Computed values

[r2SCAN+rVV10] SnNd5Te5 in C2/m, #12: bulk modulus K = 48 GPa
[r2SCAN] Pd2MgTb2 in P4/mbm, #127: theoretical density = 8.31 g/cm3, ΔE vs. competing phases = -1 meV per atom, total DOS at the Fermi energy = 0.69 per eV per atom